DFT results

WZrS4 [P-6m2] by PBE+D3(BJ) => lowest ω_opt(Γ) (< 0 if imaginary) 24.08 cm-1
CuBiOCl2 [Cmcm] by r2SCAN+D3(BJ) => electron band mass 0.43 m_0
LiAsSe2 [Cm] by DFT-PBE => electron band mass 0.07 m_0
HfTiV2O8 [P2] by rVV10 => computed band-gap energy 0.0 eV